Crystal  Space group  Theory  Total (electronic + ionic) dielectric constant
indium beta-alumina (InAl₁₁O₁₇)  -  r2SCAN  14
HfGeO₄  I-4m2  PBEsol  13